At the GFN1-xTB (tight binding) level, Ga5 In1 N6 (Cm) (-1% biaxial strain in the (001) plane) shows a strain energy of 1.342 meV atom⁻¹ and an average of the two in-plane principal stresses (tension taken as positive) of -1.611 GPa. According to GFN1-xTB (tight binding), Bi3 Sb1 Se1 Te5 (Cm) (+2% biaxial strain in the (100) plane) has a strain energy of 4.298 meV atom⁻¹ and an average of the two in-plane principal stresses (tension taken as positive) of 1.163 GPa. According to MACE-MPA-0 (machine-learned potential), Mo1 Ni1 P2 (P-3m1) (+1.6% biaxial strain in the (0001) plane) has a strain energy of 4.939 meV atom⁻¹ and an average of the two in-plane principal stresses (tension taken as positive) of 3.596 GPa. At the SevenNet-0 (machine-learned potential) level, As2 Ru2 Sr1 (I4/mmm) (-3% uniaxial strain along [100]) shows a strain energy of 4.459 meV atom⁻¹ and a uniaxial stress (tension positive) of -2.191 GPa. At the MACE-MPA-0 (machine-learned potential) level, Co4NiSi10 (R-3m) (+4.5% shear strain between [1-100] and [0001]) shows a strain energy of 5.042 meV atom⁻¹ and a σ_shear of 2.784 GPa. At the LDA level, As2 Ga1 In1 (Cm) (+0.8% uniaxial strain along [010]) shows a strain energy of 0.444 meV atom⁻¹ and a uniaxial stress (tension positive) of 0.685 GPa. According to GGA-PBE, Al2 N1 P1 (R3m) (+1.5% biaxial strain in the (0001) plane, other dimensions held) has a strain energy of 5.221 meV atom⁻¹ and an average of the two in-plane principal stresses (tension taken as positive) of 3.582 GPa. At the PET-MAD-S 1.6+D3(BJ) (machine-learned potential) level, Ga1 In2 N3 (Cm) (-2.4% uniaxial strain along [001]) shows a strain energy of 4.196 meV atom⁻¹ and a uniaxial stress (tension positive) of -3.938 GPa. According to GGA-PBEsol, Al2 Ga2 In1 N6 Sc1 (Cm) (+1% biaxial strain in the (100) plane, other dimensions held) has a strain energy of 2.785 meV atom⁻¹ and an average of the two in-plane principal stresses (tension taken as positive) of 3.798 GPa. At the MACE-MPA-0 (machine-learned potential) level, Co3Sn2S2 (R-3m) (+1% biaxial strain in the (0001) plane, other dimensions held) shows a strain energy of 2.466 meV atom⁻¹ and an average of the two in-plane principal stresses (tension taken as positive) of 2.448 GPa. At the SevenNet-l3i5+D3(BJ) (machine-learned potential) level, HfTiO4 (hafnium titanate) (P2_1/c) (+6.75% shear strain between [001] and [010]) shows a strain energy of 29.11 meV atom⁻¹ and a σ_shear of 11.93 GPa. According to GGA-PBEsol, Al1 Ga1 P2 (Cm) (+1.6% biaxial strain in the (001) plane) has a strain energy of 4.794 meV atom⁻¹ and an average of the two in-plane principal stresses (tension taken as positive) of 2.397 GPa.